{"formula": "NaH2As3O9", "sg": "No. 2", "case": "neutral missing oxygen atom (site 4 of 9), 30-atom supercell", "xc": "PBEsol", "calculated widest gap near the Fermi level [eV]": 2.020, "calculated gap between filled and empty levels [eV]": 2.020}
{"formula": "CoNiSi2", "sg": "No. 4", "case": "(001) surface, 4.4 Å thick film", "xc": "PBEsol", "mean distance to the nearest neighbour [Å]": 2.270, "distance between the film's outermost nuclei [Å]": 2.816, "shortest distance between two atoms [Å]": 2.248}
{"formula": "LiNa2AgO2", "sg": "No. 15", "xc": "PBEsol+D3", "bulk modulus [GPa]": 54}
{"formula": "Hg3B2O6", "sg": "No. 167", "case": "2D slab, 1L nanosheet", "xc": "PET-OMAD-S+D3(BJ) (machine-learned potential)", "cleavage energy [J/m2]": 0.48}